Simulation summary

formula, space group, method, result
Y5HfIr6, Cmmm, r2SCAN meta-GGA, atomic volume 19.5 Å3/atom
Dy5Hg2Bi, I4/mcm, r2SCAN meta-GGA, bulk modulus B0 63 GPa
AgInGeSe4, I-4, HSE06 hybrid DFT, computed minimum direct band gap 1.91 eV; density 5.38 g/cm3; formation energy ΔEcp relative to the most competing phases 5 meV/atom
Pd5ZnS, P4/mmm, "r²SCAN, from the Fermi surface", mean plasma energy ħω_p 2.86 eV
Ga2GeSe, I-42d, r²SCAN+rVV10, density 5.15 g/cm3; formation energy ΔEcp relative to the most competing phases -1 meV/atom; E_coh 3.55 eV per atom
LiZn2InS4, I-42m, HSE06+D3, computed minimum direct band gap 3.37 eV; density 3.90 g/cm3; formation energy ΔEcp relative to the most competing phases 6 meV/atom
ordered InAs0.25P0.75, Amm2, strained cells' stresses (r²SCAN), longitudinal elastic modulus (AMSET input) 109 GPa
Ag3HfTe4, P-43m, Boltzmann equation in r²SCAN, mean relative phonon linewidth at 300 K (r2SCAN) 3.9 %
SrCu4P3, P4/mmm, r2SCAN meta-GGA, atomic volume 15.3 Å3/atom
Li2CN2, I4/mmm, HSE06 hybrid DFT, magnetic moment per atom 0.00 μB/atom
Er2Mo2Si2C, C2/m, r2SCAN meta-GGA, formation energy -0.68 eV per atom
As4O5Cl2, P2_1/c, r²SCAN+rVV10, formation energy -1.17 eV per atom